Simulation summary

Compound, Symmetry, Method, Result
orthorhombic BaYCu10, Pmmm, r²SCAN, formation energy from the elements -0.07 eV atom⁻¹
monoclinic HgIn4Te3, P2/c, r2SCAN+rVV10, volume 29.2 Å³/atom